ordered Mg0.5Cd0.25Hg0.25Te0.5Se0.5 in P1; HLE17; reciprocal of the direction-averaged inverse hole effective mass 0.466 m_0
SrLa2SnO6 in R3; r2SCAN; atomic volume 15.8 Å3/atom